First-principles data

InAlPSb in P3m1 (-1% biaxial strain in the (10-10) plane) was studied in DFT-PBE, where its volume equals 27.6 Å³ per atom.
Within GLLB-SC, PbTiO3 in P4mm is found to have a computed smallest direct gap of 3.307 eV.